Calculated properties

rev-vdW-DF2 predicts that the reaction Ir(cod)(Cp)* + O* → Ir(cyclo[CCH2CH2CHCHCH2CH2CH])(Cp)* + OH* on Ir(111) precovered with 7.4 O per nm² (1.61 nm² cell, cod: 1,5-cyclooctadiene) (remark: this method missed its lab check on clean surfaces' barriers; the barrier may be too high, as the path starts above the reactants' lowest state; the clean surface's cell may differ in width) has a change in apparent activation energy relative to the clean surface, both measured from the gas phase of 1.18 eV. DFT-r2SCAN predicts that a Zn atom (neighbours O at 1.90, 1.96 and 2.09 Å; nearest metal Ga at 2.57 Å; 1.41 Å from the defect) at an O vacancy (charge +1; the missing O was bonded to 2 Ga and 1 Zn; nearest metals Zn at 1.4 Å, Ga at 2.1 Å, Ga at 2.5 Å, Ga at 2.7 Å and Ga at 3.3 Å) in amorphous Ga-Zn oxide (Ga:Zn = 1:2) (remark: a learned potential made the glass; this form is never the stable one in HSE06) has a s contribution to the local spin moment in the PAW sphere of 0.024 electrons, a n_p↑ − n_p↓ within the atomic PAW sphere of 0.033 electrons and a d-orbital spin population in the atom's PAW sphere of 0.033 electrons. r2SCAN+rVV10 predicts that an interstitial H defect in the near-interface region of an amorphous SiO2/monolayer MoS2 stack (0.4 Å into monolayer MoS2 from interface 2, bonded to 1 O in charge state +1 and to 1 S in charge state -1) (remark: one site in one model; not converged with the cell's size; its depth differs with its charge; the same calculation in HSE06 missed its lab check) has an effective Hubbard correlation energy U of the defect at charge 0 of 0.27 eV. PBE0-D3(BJ)/SMD//B3LYP-D4 gives the aqueous oxidation of the Si-Ge bond of Si(GeH3)(OH)2-GeH3 (a cluster model of SiGe) by H2O2 (4 further explicit waters, etchant at 1 mol/L, multistep oxidation) (remark: this method missed its lab check; the change with temperature is unreliable; ωB97M-V's barriers for Ge and SiGe are far above those from measured etch rates) a log₁₀(k_TST/s⁻¹) per bond (80 °C, [etchant] = 1 M) of 1.5. r2SCAN ΔSCF on r2SCAN+rVV10 geometries predicts that a surface Ru atom (bonded to 2 H and 9 Ru, and to N of the adsorbate; 0.1 Å above the adsorbate-free surface's top heavy atom; one of 2 alike) beside intact adsorbed Al(NMe2)3 on Ru(0001) slab with H adatoms in threefold fcc sites at full monolayer coverage (θ = 0.99 nm⁻²) (remark: its lab check passed, but had no case like this; a bond of the surface opens) has a Ru 3d5/2 binding energy (referenced to the Fermi level, calibrated to one measured line) of 279.89 eV, a Ru 3d5/2 core-level shift with respect to the substrate line of -0.10 eV, an initial-state component of the Ru 3d5/2 binding energy shift with respect to the substrate line of -0.04 eV and a final-state relaxation term in BE(Ru 3d5/2) − BE(substrate Ru 3d5/2) of -0.06 eV. r2SCAN+rVV10 gives polar orthorhombic (Pca21) Hf0.75Zr0.25O2 with Si on 3.12% of the cation sites (stress-free, one quasi-random Hf23Zr8SiO64 cell) a Q_Bader(Si), mean of 3.29 e, a Q_Bader(Hf), mean of 2.73 e, a Q_Bader(Zr), mean of 2.69 e and a Q_Bader(O), mean of -1.37 e. DFT-r2SCAN predicts that an In atom (bonded to 6 O; 2.67 Å from the defect) at interstitial H (charge +1; as a hydroxyl; nearest metals Ga at 2.5 Å, In at 2.7 Å, In at 3.0 Å, Zn at 3.0 Å and Ga at 3.1 Å) in amorphous In-Ga-Zn oxide (In:Ga:Zn = 1:2:1) (remark: not checked against measurements; a learned potential made the glass; without the cell's charged background, about 0.2 eV higher per unit of positive charge; with the core hole its sign may differ) has an initial-state indium 1s core-electron binding energy minus its mean value in the film without defects of -0.03 eV and an In 1s binding energy shift without final-state effects, relative to the same atom in the absence of the defect of 0.40 eV. harmonic transition-state theory on RPBE//rev-vdW-DF2 gives the bond-breaking step (CH3)3CNH2* → (CH3)3CNH* + hydrogen adatom on molybdenum (110) with a preadsorbed C6H6 density of 1.7 nm⁻² (periodic surface cell of 1.75 square nanometres) (remark: may be too fast, as any rise to the separated fragments isn't counted) a log10(k_f/s⁻¹) at 200 °C of 3.4, a log10(k_f/s⁻¹) at 300 °C of 5.0 and a log10(k_f/s⁻¹) at 400 °C of 6.2. r2SCAN ΔSCF gives an O atom (neighbours Zn at 1.88 Å (which has 4 O), Ga at 1.88 Å (4 O), Zn at 2.07 Å (3 O), Zn at 2.25 Å (4 O); 2.67 Å from the defect) at interstitial H (charge -1; as H on metal; nearest metals Zn at 1.6 Å, Zn at 1.8 Å, Ga at 2.9 Å, Zn at 3.2 Å and Zn at 3.3 Å) in amorphous Ga-Zn oxide (Ga:Zn = 1:1) (remark: not checked against measurements; a learned potential made the glass; usually not the lowest form at this charge; without the cell's charged background, about 0.2 eV higher per unit of positive charge) an E_B(O 1s) − ⟨E_B(O 1s, defect-free film)⟩ of -0.42 eV. r2SCAN molecular dynamics gives the recoil ejection of O from the surface of initially clean Al(110) surface with O at a coverage of 4.4 × 10¹⁴ cm⁻² (T = 0 K, cell area A = 0.90 nm², E_recoil = 10.63 eV, outward and ⊥ surface, outermost O bound to 2 substrate Al atoms, single trajectory) a normal component of the O kinetic energy after 4.87 fs of 9.10 eV, a normal component of the O kinetic energy after 10.43 fs of 6.10 eV, a normal component of the O kinetic energy after 16.18 fs of 3.81 eV, a normal component of the O kinetic energy after 25.02 fs of 2.38 eV, a normal component of the O kinetic energy after 35.67 fs of 1.71 eV and a normal component of the O kinetic energy after 48.05 fs of 1.21 eV. HSE06-D3(BJ)//r2SCAN+rVV10 predicts that the reaction N-AlCl2* + NH3 + NH3 → N-AlCl(NH2)* + NH3·HCl (co-reactant's ligand exchange; following N-H* + AlCl3 → N-AlCl2* + HCl; the grafted Al is bonded to one N and two NH2 of the surface) on AlN (10-10) facet with one Al–NH2 bond per top Al and one N–H bond per top N (computational cell spanning 0.93 nm^2) (remark: not checked against measurements) has a co-adsorption energy of both molecules before reaction, negative if bound of -0.96 eV. binary-encounter-Bethe (BEB) theory on Hartree-Fock orbitals with an ωB97M-V threshold predicts that gaseous In(NHMe) (name: (methylamido)indium) (remark: this method missed its lab check) has a peak value of the total electron ionisation cross-section Q_ion of 10.3 Å².